gas-phase dissociative electron attachment e⁻ + MoOCl(OiPr) → MoOCl + OiPr⁻ by CCSD(T)//ωB97X-D3(BJ) (remark: not checked against measurements; some of this molecule's thresholds have a large triples correction) => thermochemical threshold energy at 0 K 2.47 eV
an adatom of Cl on the S face on free-standing monolayer WSSe (Janus 2H) by rev-vdW-DF2 (remark: not checked against measurements) => binding energy of the free neutral atom to the sheet (positive if bound) 0.99 eV
Al-terminated RuAl(100) slab with one H atom substituted for Al in its uppermost atomic plane, H sitting off-center within the vacancy, E_f of the vacancy included by RPBE on rescaled rev-vdW-DF2 geometries (remark: the same calculation in rev-vdW-DF2 missed its lab check on pure metals) => substitution energy (H taken from gaseous ½ H2, Al returned to solid Al) 1.83 eV, segregation energy (from the like site 5.8 Å deep, negative if this site is favored) -2.11 eV
polar orthorhombic (Pca21) HfO2 with Ce on 12.5% of the cation sites, (111) film at -2% biaxial strain, one quasi-random Hf28Ce4O64 cell, uniform polarization reversal with the polar and spacer layers swapping roles by r2SCAN+rVV10 (remark: this method missed its lab check; real films switch at far lower fields) => intrinsic coercive field from the path's steepest slope (forward) 10.4 MV/cm, intrinsic coercive field from the path's steepest slope (backward) 8.7 MV/cm
gaseous ZnEt(OEt), name: ethoxo(ethyl)zinc by binary-encounter-Bethe (BEB) theory on G0W0 levels//ωB97X-D3(BJ) (remark: not checked against measurements) => total electron-impact ionization cross section at 10 eV 0.0709 Å², total electron-impact ionization cross section at 12 eV 0.626 Å², total electron-impact ionization cross section at 15 eV 2.09 Å², total electron-impact ionization cross section at 20 eV 5.52 Å², total electron-impact ionization cross section at 30 eV 10.7 Å², total electron-impact ionization cross section at 50 eV 15.3 Å²
the reactant complex of the gas-phase insertion Mo((CH3)3CN)2Cl2 + SiCl2 → Mo((CH3)3CN)2(SiCl3)Cl, singlet by ωB97M-V//ωB97X-D3(BJ) (remark: not checked against measurements) => enthalpy at 298 K relative to the separated reactants -44.1 kJ/mol
amorphous In-Zn-O with In:Zn = 1:3, Zn atom (neighbours O at 1.95, 1.99, 2.03 and 2.05 Å; nearest metal Zn at 2.94 Å; 2.12 Å from the defect) at an O vacancy (charge +2; the missing O was bonded to 1 In and 4 Zn; nearest metals Zn at 2.0 Å, Zn at 2.1 Å, Zn at 2.3 Å, In at 2.4 Å and Zn at 3.0 Å) by LAK on r2SCAN geometries (remark: such values missed their lab check; a learned potential made the glass; includes a lasting rearrangement of the glass) => quadrupole coupling C_Q of ⁶⁷Zn 23.7 MHz, field-gradient asymmetry η 0.51
clean (100)-oriented tungsten surface, one impact of a neutral 25 eV He atom, normal impact, aim point at in-plane distances of 1.45 and 1.70 Å from two outermost-layer W atoms, sample at 0 K, depths referenced to the topmost host atom, negative outward by r2SCAN molecular dynamics (remark: one trajectory, not a mean) => gain in potential energy (at 168.7 fs) 4.60 eV
amorphous SiO2 with 4.1 OH per nm², etch step (*O)2Si(OH)2 + HF(g) + HF(g) → (*O)SiF(OH)2 + *OH + HF(g) (HF breaking the Si-O back bond, with a second HF as the proton's relay), at a site where one Si atom starts bonded to O at 1.60, O at 1.63, O at 1.64, O at 1.64 Å, 1.45 nm² cell by HSE06-D3(BJ)//r2SCAN+rVV10 (remark: not checked against measurements; a better way to the gas may need less; one patch of a glass that a learned potential made; one site of one small amorphous model; the surface is metastable, as it has a lower form) => desorption energy of the gaseous product 0.23 eV
amorphous Ga-Zn-O with Ga:Zn = 2:1, O atom (bonded to 2 Ga and 1 Zn; 3.46 Å from the defect) at an O vacancy with one H 2.8 Å away (charge -1; as H on metal; the missing O was bonded to 2 Ga and 1 Zn; the metals nearest to the vacant site are Ga at 1.5 Å, Ga at 1.5 Å, Zn at 2.6 Å, Ga at 3.5 Å and Zn at 3.5 Å) by r2SCAN (remark: such values missed their lab check; a learned potential made the glass; metals trap two of the electrons) => quadrupole coupling C_Q of ¹⁷O 5.20 MHz, field-gradient asymmetry η 0.49
cubic Co (Fm-3m, #225), under uniaxial tension along [111], all other stress components relaxed by PBEsol (remark: past the first instability in PBEsol) => magnetic moment (per 1-atom cell, at 27.5% tensile strain) 1.76 μB, magnetic moment (per 1-atom cell, at 30% tensile strain) 1.77 μB, magnetic moment (per 1-atom cell, at 32.5% tensile strain) 1.77 μB
gaseous pyrrole by binary-encounter-Bethe (BEB) theory on G0W0 levels//ωB97X-D3(BJ) (remark: not checked against measurements) => electron energy at the peak of the ionization cross section 72 eV
hexagonal Ta5N6 (P63/mcm, #193), hydrogen trapped by the tantalum vacancy, energetically preferred Ta site, 1 N in the coordination shell of H by RPBE on rescaled r2SCAN geometries (remark: not checked against measurements; the real crystal is probably full of vacancies, unlike this ideal one; a site further from the vacancy may bind it more) => binding energy of interstitial H to the vacancy (positive if they attract, without zero-point energy) 0.27 eV, binding energy of interstitial H to the vacancy (positive if they attract, with zero-point energy from r2SCAN) 0.31 eV
CH3CH(CH2)N* dissociation to CH3CH(CH)N* + H* on the CoSi2(110) surface exposing both Co and Si by r2SCAN+rVV10//rev-vdW-DF2 (remark: the same calculation in rev-vdW-DF2 missed its lab check) => activation barrier from the adsorbed reactant 0.47 eV
Ga2O3 in the amorphous state, reaction Ga-O + NH3 → Ga-NH2 + H-O of one molecule with one Ga-O bond, in the transition-state structure for one 1.78 Å bond of the attacked GaO4 unit, selected for a low-energy TS, the leaving O bridging 2 Ga at an angle of 140° by r2SCAN+rVV10 (remark: a learned potential made the glass; other bonds change too; the attacked bond doesn't fully break) => imaginary wavenumber with the rest of the glass held still 779 cm-1, distance from the attacked Ga to the leaving O 1.89 Å, distance from the attacked Ga to the molecule's N 2.24 Å, distance from the molecule's N to the transferred H 1.22 Å, distance from the leaving O to the transferred H 1.26 Å
monoclinic HfO2 (P21/c, #14), Ta_Hf–Ca_Hf complex, charge -1, atom: O with 1 Ta at 1.96 Å, 1 Hf at 2.01 Å and 1 Ca at 2.21 Å, 2.0 Å from the defect by PBEsol ΔSCF on r2SCAN geometries (remark: such values missed their lab check) => core-level O 1s binding-energy shift (relative to the same site in the perfect crystal) -0.28 eV, core-level O 1s binding-energy shift (relative to the mean over O's sites in the perfect crystal) -0.52 eV